Simulation summary

Calculations on Sb on Mg's site in MgO in Fm-3m with r²SCAN yield a Bader charge of the Sb atom in charge state +3 of 3.04 e, a Bader charge of the Sb atom in charge state +1 of 1.87 e, a Bader charge of the Sb atom in charge state 0 of 1.21 e and a Bader charge of the Sb atom in charge state -1 of 0.55 e.

Calculations on an antimony-for-scandium substitution (Sb_Sc) in monoclinic ScAl₇N₈ in Cm, no. 8 (an ordered alloy) with r²SCAN yield a Bader charge of the Sb atom in charge state +2 of 2.43 e, a Bader charge of the Sb atom in charge state +1 of 1.89 e, a Bader charge of the Sb atom in charge state 0 of 1.50 e and a Bader charge of the Sb atom in charge state -1 of 0.96 e.

Calculations on Sb on Zr's site in monoclinic ZrO2 in P21/c with r²SCAN yield a Bader charge of the Sb atom in charge state +1 of 3.06 e and a Bader charge of the Sb atom in charge state -1 of 2.08 e.

With r²SCAN, we obtain for an antimony-for-arsenic substitution (Sb_As) in c-BAs a Bader charge of the Sb atom in charge state 0 of 0.53 e.